Crystal, System, Functional, Remark, Harmonic wavenumber [1/cm]
gallium nitride (GaN), "(H_{i} + N_{i}) complex, charge +1, C1 symmetry, local vibrational mode: the 5th highest of 7, mostly of atoms other than the defect's H and N", DFT (r2SCAN), may lie within the host's longitudinal optical band, 753